{"formula": "hydrogen interstitial near the heterointerface of an amorphous HfO2 film on amorphous SiO2", "case": "host a-HfO2, depth from interface 1: 3.8 Å, bonded neighbors: 1 O at q = +1, 3 Hf at q = -1", "xc": "r2SCAN", "remark": "one site in one model; shallow levels aren't counted", "most stable defect charge state with the Fermi energy at the amorphous HfO2 valence-band edge [e]": 1, "stable charge q with the Fermi energy at the amorphous HfO2 conduction-band edge [e]": -1}
{"formula": "hydrogen interstitial near the heterointerface of an amorphous HfO2 film on amorphous Al2O3", "case": "host a-HfO2, depth from interface 2: 4.5 Å, bonded neighbors: 1 O at q = +1, 2 Hf at q = -1", "xc": "HSE06", "remark": "one site in one model; shallow levels aren't counted", "most stable defect charge state with the Fermi energy at the amorphous HfO2 valence-band edge [e]": 1, "stable charge q with the Fermi energy at the amorphous HfO2 conduction-band edge [e]": -1}